First-principles data

[r2SCAN, against HSE06's band edges] Rb3TlCu2Nb2O2Te6 (P-1), Sb on Te's site: ionization energy of the deepest defect level, measured from the nearer band edge = 0.95 eV, acceptor ionization energy = 0.95 eV
[r2SCAN+rVV10, against HSE06's band edges] K6Pd3Br4Cl8 (Amm2, no. 38), point defect S_{Cl}: ionization energy of the deepest defect level, measured from the nearer band edge = 0.43 eV, EC − ED = 2.40 eV, dopant acceptor level above the VBM = 2.12 eV
[r2SCAN+rVV10, against HSE06's band edges] CuBe2GaTe4 (I-42m, no. 121), point defect H_{i}: ionization energy of the deepest defect level, measured from the nearer band edge = 0.52 eV, EC − ED = 1.09 eV, acceptor ionization energy = 0.52 eV, defect formation energy of interstitial hydrogen in the +1 charge state for EF at the top of the valence band = 1.53 eV
[a hydrogen-like model (on r2SCAN+rVV10's band mass)] WSi2N4 (R3m), C on N's site (remark: a hydrogen-like estimate): ionization energy of the deepest defect level, measured from the nearer band edge = 0.18 eV, dopant acceptor level above the VBM = 0.18 eV
[r2SCAN, against HSE06's band edges] Be4BPS4 (Pmn21), Li on Be's site: ionization energy of the deepest defect level, measured from the nearer band edge = 0.85 eV, dopant acceptor level above the VBM = 0.85 eV
[r2SCAN+rVV10, against HSE06's band edges] PbS (lead sulfide) (Cmcm, no. 63), point defect Tl_{Pb}: ionization energy of the deepest defect level, measured from the nearer band edge = 0.34 eV, EC − ED = 1.27 eV, dopant acceptor level above the VBM = 0.34 eV
[r2SCAN, against HSE06's band edges] rock salt zinc oxide, point defect Li_{Zn} (remark: with a trapped carrier that spread in a larger cell): ionization energy of the deepest defect level, measured from the nearer band edge = 0.16 eV, acceptor ionization energy = 0.16 eV
[r2SCAN, against HSE06's band edges] Li13InNb14O28 (R3, no. 146), point defect H_{i}: ionization energy of the deepest defect level, measured from the nearer band edge = 0.85 eV, acceptor ionization energy = 1.04 eV, defect formation energy of interstitial hydrogen in the +1 charge state for EF at the top of the valence band = 1.93 eV